Formula & Space group & Case & Method & Remark & Result \\
\hline
rock-salt ZnO & Fm$\bar{3}$m, #225 & substitutional nitrogen impurity at the oxygen site (N$_{\mathrm{O}}$), 1 out of 16 & PBE & doubtful: the moment doesn't fit the electron count, so bands are partly filled on this k-mesh & net spin moment of the cell 0.812 μB; largest spin moment on one atom 0.236 μB \\
trigonal Ti$_2$C (11$\bar{2}$0) surface & R$\bar{3}$m, #166 & 6.1 Å thick layer & PBE+rVV10L & doubtful: it includes the strain energy of another functional's geometry & surface energy 3.20 J/m² \\